BaPt2S3 (P41212), at 600 K; r2SCAN meta-GGA; ω at 50% κph accumulation 40 1/cm; ω at 90% κph accumulation 370 1/cm
Lu11Y5O24 (C2); r2SCAN meta-GGA (remark: signs depend on the cell's orientation); e14 coefficient 0.00 C/m²; e16 coefficient -0.02 C/m²; e21 coefficient -0.02 C/m²; e22 coefficient -0.01 C/m²; e23 coefficient -0.02 C/m²; e25 coefficient 0.00 C/m²
AgBS2 (R3c), electrons as charge carriers; HSE06 + SOC; 600 K Seebeck coefficient when doped to 1e+18 carriers per cubic centimeter -734 μV/K; 600 K Seebeck coefficient when doped to 1e+19 carriers per cubic centimeter -536 μV/K; 600 K Seebeck coefficient when doped to 1e+20 carriers per cubic centimeter -338 μV/K; 600 K Seebeck coefficient when doped to 1e+21 carriers per cubic centimeter -143 μV/K
BaSrCaSeO6 (F-43m), hole-type charge carriers; HSE06 + SOC; 600 K Seebeck coefficient when doped to 1e+18 carriers per cubic centimeter 821 μV/K; 600 K Seebeck coefficient when doped to 1e+19 carriers per cubic centimeter 622 μV/K; 600 K Seebeck coefficient when doped to 1e+20 carriers per cubic centimeter 424 μV/K; 600 K Seebeck coefficient when doped to 1e+21 carriers per cubic centimeter 228 μV/K
Li3VO4 (Pmn21); r2SCAN meta-GGA; strongest infrared line wavenumber 796 1/cm; maximum IR mode intensity 889 km/mol; IR intensity summed over all modes 4747 km/mol; highest polar LO phonon frequency 940 1/cm
AgRuO4 (I41/a); r2SCAN meta-GGA; Ag root mean square displacement (1D RMSD) at 0 K 0.047 angstrom; Ru root mean square displacement (1D RMSD) at 0 K 0.040 angstrom; O root mean square displacement (1D RMSD) at 0 K 0.067 angstrom
LiTaO2 (P63/mmc); r2SCAN meta-GGA; average self-force constant of Li 50 N/m; average self-force constant of Ta 578 N/m; average self-force constant of O 223 N/m
BaScS2F (P4/mmm), hole-type charge carriers; r²SCAN + SOC; 600 K Seebeck coefficient when doped to 1e+18 carriers per cubic centimeter 562 μV/K; 600 K Seebeck coefficient when doped to 1e+19 carriers per cubic centimeter 366 μV/K; 600 K Seebeck coefficient when doped to 1e+20 carriers per cubic centimeter 186 μV/K; 600 K Seebeck coefficient when doped to 1e+21 carriers per cubic centimeter 89 μV/K